Calculated properties

* MnGe2O6 (C2/c, no. 15): r2SCAN+U electron effective mass at 7° from the a axis 3.1 mₑ, electron effective mass along [010] 6.2 mₑ, electron effective mass at 7° from the normal to the ab plane 8.2 mₑ
* Sc7Cl12 (R3, no. 146): r²SCAN me* in the ab plane 8.2 mₑ, me*[001] 11 mₑ
* Tm3ErLi4Te8 (R-3m, no. 166): r2SCAN+rVV10 me* in the ab plane 0.36 mₑ, me*[001] 0.52 mₑ
* RuSm3O7 (Amm2, no. 38): r²SCAN electron mass parallel to the a-axis 1.5 mₑ, electron effective mass along [010] 6.0 mₑ, me*[001] 12 mₑ
* potassium arsenide (K3As) (P63/mmc, no. 194): r2SCAN+rVV10 me* in the ab plane 0.19 mₑ, me*[001] 0.14 mₑ
* AlFeY3S7 (P63, no. 173): r²SCAN me*[001] 1.9 mₑ
* cadmium metagermanate ilmenite (R-3, no. 148): r²SCAN me* in the ab plane 0.24 mₑ, me*[001] 0.22 mₑ
* Mo4FeSr5O15 (P1, no. 1): r2SCAN+U electron effective mass along a direction 7° from [001] 1.3 mₑ, electron effective mass at 8° from [1−10] 2.7 mₑ
* Ti11MgO20 (Cm, no. 8): r2SCAN+U electron mass parallel to the a-axis 1.8 mₑ, electron effective mass along [010] 16 mₑ
* Rh2Cs3O4 (Cmcm, no. 63): r²SCAN me*[001] 0.59 mₑ, electron effective mass along [010] 5.4 mₑ, electron mass parallel to the a-axis 6.7 mₑ
* tribromofluoromethane (CBr3F) (Pnma, no. 62): r2SCAN+rVV10 electron effective mass along [010] 1.4 mₑ, me*[001] 6.7 mₑ, electron mass parallel to the a-axis 12 mₑ
* AlK3Te3 (P21/c, no. 14): r2SCAN+rVV10 electron effective mass along [010] 0.63 mₑ, electron effective mass at 16° from the normal to the ab plane 0.78 mₑ, electron effective mass at 16° from the a axis 2.4 mₑ
* AuCdRbS2 (P2/c, no. 13): r2SCAN+rVV10 mn* at 14° to the bc-plane normal 0.37 mₑ, electron effective mass along [010] 0.40 mₑ, electron effective mass along a direction 14° from [001] 0.52 mₑ
* BiCa4SbS (I4mm, no. 107): r2SCAN+rVV10 me* in the ab plane 0.28 mₑ, me*[001] 1.1 mₑ
* TiO5Se (Pnma, no. 62): r²SCAN electron effective mass along [010] 0.40 mₑ, me*[001] 12 mₑ
* Pu2Na2O7 (C2/m, no. 12): r²SCAN me*[001] 1.6 mₑ, electron effective mass along [010] 3.0 mₑ
* Eu4Na5Si4O16F (I-4, no. 82): r²SCAN me* in the ab plane 25 mₑ, me*[001] 38 mₑ
* orthorhombic perovskite RuGdO3: r²SCAN electron mass parallel to the a-axis 2.7 mₑ, me*[001] 3.1 mₑ, electron effective mass along [010] 3.4 mₑ
* BeNaH3 (P21/c, no. 14): r²SCAN electron effective mass at 2° from the a axis 0.67 mₑ, electron effective mass along [010] 1.3 mₑ, electron effective mass at 2° from the normal to the ab plane 2.6 mₑ
* UBeCsN3 (P21/m, no. 11): r²SCAN electron effective mass along [010] 3.4 mₑ, mn* at 9° to the bc-plane normal 7.9 mₑ, electron effective mass along a direction 9° from [001] 12 mₑ
* UBi2Cs3Te6 (C2/m, no. 12): r2SCAN+rVV10 electron effective mass at 2° from the a axis 0.38 mₑ, electron effective mass along [010] 0.43 mₑ, electron effective mass at 2° from the normal to the ab plane 9.7 mₑ
* HfMnK2Se4 (P2/m, no. 10): r2SCAN+rVV10 electron effective mass along [010] 0.22 mₑ, conduction-band effective mass along the [101] axis 1.1 mₑ, electron effective mass at 8° from [10−1] 29 mₑ
* C14H12O4S (Cc, no. 9): r2SCAN+rVV10 me*[001] 3.7 mₑ
* ZnCdSr2O2S2 (P3m1, no. 156): r²SCAN me* in the ab plane 0.25 mₑ, me*[001] 0.39 mₑ
* barium copper niobate (Ba3CuNb2O9) (C2/m, no. 12): r²SCAN electron effective mass along [010] 2.2 mₑ, electron effective mass at 21° from [10−1] 3.0 mₑ, electron effective mass at 2° from [101] 18 mₑ
* PrICl2 (P21/m, no. 11): r2SCAN+rVV10 electron effective mass along [010] 0.81 mₑ, electron effective mass along a direction 20° from [001] 1.1 mₑ, mn* at 20° to the bc-plane normal 1.7 mₑ
* C22H24La2O16 (P-1, no. 2): r2SCAN+rVV10 electron mass parallel to the a-axis 4.1 mₑ, electron effective mass at 11° from the normal to the ab plane 40 mₑ
* Ag2ZnSiSe4 (I-4): r²SCAN me* in the ab plane 0.15 mₑ, me*[001] 0.15 mₑ
* CrAgLi4Cl8 (Cmmm, no. 65): r2SCAN+U electron mass parallel to the a-axis 2.5 mₑ, me*[001] 4.1 mₑ
* VCdBr4 (C2/m, no. 12): r2SCAN+U+rVV10 electron effective mass along [010] 0.33 mₑ, electron effective mass along a direction 10° from [001] 0.34 mₑ, mn* at 10° to the bc-plane normal 0.51 mₑ
* Au(O2)F4 (P-1): r2SCAN+rVV10 electron effective mass at 5° from [01−1] 1.2 mₑ, electron effective mass at 19° from the a axis 2.1 mₑ, electron effective mass at 25° from [1−1−1] 18 mₑ
* SnFeZnLaO6 (Pc, no. 7): r2SCAN+U mn* at 18° to the bc-plane normal 32 mₑ